DFT results

Calculations on V3C2 [R-3c, no. 167] with DFT-r2SCAN yield an average volume per atom of 10.2 A^3/atom.
Calculations on Rb4CePu3S8 [R-3m, no. 166] with r2SCAN+rVV10 yield an average volume per atom of 28.7 A^3/atom.
With DFT-r2SCAN, we obtain for Sc4Zn2GaAl [R-3m, no. 166] an average volume per atom of 18.7 A^3/atom.
Calculations on Y2Cr2Co15 [R-3m, no. 166] with DFT-r2SCAN yield an average volume per atom of 12.7 A^3/atom.